Calculated properties

We ran ωB97M-V//r2SCAN+rVV10 on the reaction O-H* + HfCl4 → O-HfCl3* + HCl at a full inhibitor layer of CF3COOH (bound by CF3COOH + OH* → C2O2F3* + H2O; 4.2 per nm²), less one molecule per cell, on amorphous HfO2 with 6.7 OH/nm² (cell footprint 1.19 nm²) (remark: not checked against measurements; one patch of a glass that a learned potential made) and found that its ΔEr for non-interacting reactants going to non-interacting products is 0.27 eV.

When interstitial carbon in hexagonal GaN (each chemical potential set to the energy per atom of the pure element) is calculated with r2SCAN with HSE06 band edges (remark: a lower state may be missing; not checked against measurements), the defect formation energy at mid-gap is 5.08 eV and the most stable charge state with the Fermi level at midgap is 1 e.

When the gas-phase dissociative electron attachment e⁻ + GaH2(NHtBu) → GaH2 + NHtBu⁻ is calculated with B2GP-PLYP-D3(BJ)//ωB97X-D3(BJ) (remark: not checked against measurements), the reaction threshold energy from thermochemistry at 0 K is 3.07 eV.

We ran rev-vdW-DF2 on the dissociation step NO(a) → N(a) + O(a) on Ni2Si(100) (δ phase, Ni termination, b < a < c) and found that its dTS(N-O), breaking bond is 1.53 Å, its magnitude of the imaginary frequency at the transition state in the rigid-slab approximation is 98 cm^-1, its transition-state net Bader charge of the adsorbate is -1.41 e and its E_ZPE(TS) − E_ZPE(IS) is -0.07 eV.

We ran ωB97M-V//ωB97X-D3(BJ) on the gas-phase reaction Ru(C2H5)Cp(CO)2 + cyclo[OSiH2OSiH2OSiH2] → Ru(OSiH2OSiH2OSiH2CH2CH3)Cp(CO)2 (second reactant: a molecular model of a siloxane ring of three Si; surface modeled: silica) (remark: not checked against measurements; part of the path wasn't followed, so the barrier may be higher) and found that its Δ‡H at 298 K (singlet PES, referenced to separated reactants) is 235.0 kJ mol⁻¹.

When a silicon vacancy in HfSiO4 in I4_1/amd, #141 (charge +1, spin 3/2, about Cs symmetry, nucleus: O with 1 Si at 1.78 Å and 2 Hf at 2.20 to 2.29 Å, 4.59 Å from the atom with the most spin, mean of 2 alike) is calculated with DFT-HSE06 (remark: this charge is never the stable one; a lower, rearranged state exists; the state is in doubt; the ground state is unsure), the ¹⁷O A-tensor eigenvalue of smallest magnitude is 5.40 MHz, the intermediate-magnitude principal value of the ¹⁷O hyperfine tensor is 5.97 MHz, the largest-magnitude principal value of the ¹⁷O hyperfine tensor is -70.1 MHz and the core-polarisation term of the isotropic ¹⁷O HFCC is 21.5 MHz.

When polar orthorhombic Hf0.25Zr0.75O2 with Ce substituting for 3.12% of the cations (fully relaxed, one Zr24Hf7CeO64 special quasirandom structure (SQS), single-domain, x_1 along the long axis and x_3 along P, with P referenced to fluorite) is calculated with DFT (LDA) (remark: not checked against measurements), the C11 is 403 GPa, the C22 is 396 GPa, the C33 is 375 GPa, the C23 is 135 GPa, the C13 is 131 GPa and the C12 is 168 GPa.

When the gas-phase dissociative ionization e⁻ + nacnac → CH3NC(CH3)CHCCH3 + NMe⁺ (rearranged) + 2 e⁻ (parent molecule: the neutral radical of the N,N'-dimethyl-2,4-pentanediiminato ligand) is calculated with ωB97M-V//ωB97X-D3(BJ) (remark: not checked against measurements), the reaction threshold energy from thermochemistry at 0 K is 11.71 eV.